First-principles data

Task: estimate the RPBE result for Cl diffusion along the coincidence interface of Mo(110) with bcc Ta(110) (matched at 9:8 surface cells, rotated by 19.5°, Ta strained by 1.1% and 1.1%) (remark: the same calculation in r2SCAN missed its lab check; an idealized interface; metastable, as the host can rebuild around the defect; an atom of the conductor has entered the other material).
Answer: energy of the Cl_Mo–v_Mo pair above the most favourable Cl configuration there 0.61 eV